* B20 NiSi (P213, cubic), neutral nickel monovacancy (V_Ni), in the nickel-rich limit, using a cell of 32 atoms: DFT-PBE (remark: doubtful: it includes the strain energy of another functional's geometry) E_form 0.91 eV
* Li1 Mn1 Nb1 O4 (P4322, tetragonal), neutral manganese monovacancy (V_Mn), 28-atom supercell, referenced to the pure elements: DFT-PBE E_form 1.59 eV
* Al6 As7 Ga1 (Cm, monoclinic), neutral arsenic monovacancy (V_As) (site 6 of 7), 42-atom supercell, referenced to the pure elements: PET-OMat-S (machine-learned potential) E_form 3.73 eV
* C2 Si1 Ta1 (R3m, rhombohedral), neutral silicon monovacancy (V_Si), 28-atom supercell, referenced to the pure elements: DFT-r2SCAN E_form 3.28 eV
* rock-salt CdO, neutral cadmium interstitial (Cd_i), in the oxygen-rich limit, using a cell of 32 atoms: DFT-PBEsol E_form 6.16 eV
* CuPt-ordered InP0.5As0.5, neutral interstitial hydrogen atom (H_i), 28-atom supercell, referenced to the pure elements: DFT-PBEsol (remark: doubtful) E_form 1.03 eV
* ordered Ga0.625Al0.375As (P3m1, trigonal), neutral gallium monovacancy (V_Ga) (site 4 of 5), 48-atom supercell, referenced to the pure elements: SevenNet-l3i5 (machine-learned potential) E_form 2.27 eV
* Al4 Ta1 Ti1 (Imma, orthorhombic), neutral titanium-on-tantalum antisite defect (Ti_Ta), 24-atom supercell, referenced to the pure elements: DFT-PBE (remark: doubtful: it includes the strain energy of another functional's geometry) E_form -0.75 eV
* alpha-Ti (P63/mmc), neutral C interstitial, 36-atom cell, from the pure elements: DFT-PBE E_form -1.73 eV
* MoTe2 (P21/m), neutral C interstitial, 24-atom cell, from the pure elements: r2SCAN+D3(BJ) E_form 2.30 eV
* Hf1 S1 Se7 Zr3 (P3m1, trigonal), neutral selenium interstitial (Se_i), 36-atom supercell, referenced to the pure elements: DFT-PBE (remark: doubtful: it includes the strain energy of another functional's geometry) E_form 1.95 eV
* ZrN (P63/mmc), neutral Zr vacancy, 36-atom cell, Zr-rich: DFT-r2SCAN (remark: doubtful: it includes the strain energy of another functional's geometry) E_form 4.25 eV
* Se1 Te2 Zn3 (Cmc21, orthorhombic), neutral tellurium monovacancy (V_Te) (site 2 of 2), 24-atom supercell, referenced to the pure elements: SevenNet-l3i5 (machine-learned potential) E_form 2.71 eV
* B1 In1 P2 (R3m, rhombohedral), neutral indium monovacancy (V_In), 28-atom supercell, referenced to the pure elements: DFT-PBEsol E_form -0.24 eV
* C2 Ge3 Si3 Sn2 (P1, triclinic), neutral carbon monovacancy (V_C) (next to 1 Si), 30-atom supercell, referenced to the pure elements: DFT-PBE E_form -0.69 eV
* Li2 Na2 Se1 Te1 (R3m, rhombohedral), neutral tellurium monovacancy (V_Te), 24-atom supercell, referenced to the pure elements: SevenNet-l3i5 (machine-learned potential) E_form 2.33 eV
* Mo1 N2 Ta1 (P-3m1, trigonal), neutral interstitial carbon atom (C_i), 36-atom supercell, referenced to the pure elements: DFT-PBEsol E_form 6.17 eV
* ordered Hf0.5Zr0.5N (P-6m2, hexagonal), neutral interstitial oxygen atom (O_i), 36-atom supercell, referenced to the pure elements: DFT-PBEsol E_form -0.71 eV
* Nb1 S2 Se2 Tl3 (Fmm2, orthorhombic), neutral sulfur-on-thallium antisite defect (S_Tl) (6-fold site), 32-atom supercell, referenced to the pure elements: DFT-PBEsol (remark: doubtful: it includes the strain energy of another functional's geometry) E_form 1.63 eV
* Al3 Pd5 (Pbam, orthorhombic), neutral aluminum-on-palladium antisite defect (Al_Pd) (next to 6 Al and 7 Pd), in the aluminum-rich limit, using a cell of 32 atoms: PET-OMat-S (machine-learned potential) E_form -0.42 eV
* Al1 In3 N7 Sc3 (Cm, monoclinic), neutral scandium monovacancy (V_Sc) (site 2 of 3), 28-atom supercell, referenced to the pure elements: DFT (LDA) (remark: doubtful: it includes the strain energy of another functional's geometry) E_form 9.35 eV
* C1 Hf1 W1 (P3m1, trigonal), neutral tungsten monovacancy (V_W), 27-atom supercell, referenced to the pure elements: PET-OMat-S (machine-learned potential) E_form 3.68 eV
* ZrSiS (P4/nmm), neutral Si vacancy, 24-atom cell, from the pure elements: DFT-PBE (remark: doubtful: it includes the strain energy of another functional's geometry) E_form 1.95 eV
* C5 Hf4 W1 (R-3m, rhombohedral), neutral carbon monovacancy (V_C) (site 2 of 3), 30-atom supercell, referenced to the pure elements: DFT-r2SCAN (remark: doubtful: it includes the strain energy of another functional's geometry) E_form 1.73 eV